{"formula": "Na2Pt2P2SO7", "sg": "Cm", "xc": "r2SCAN", "highest zone-centre vibration of the computed cell [cm⁻¹]": 1064}
{"formula": "LaSeO", "sg": "Cmce", "xc": "PBEsol", "highest zone-centre vibration of the computed cell [cm⁻¹]": 478.6}
{"formula": "LaSeF", "sg": "Cmcm", "xc": "HSE06", "highest zone-centre vibration of the computed cell [cm⁻¹]": 377.4}
{"formula": "C2BiSbO6", "sg": "R3m", "xc": "HSE06+D3", "highest zone-centre vibration of the computed cell [cm⁻¹]": 1551}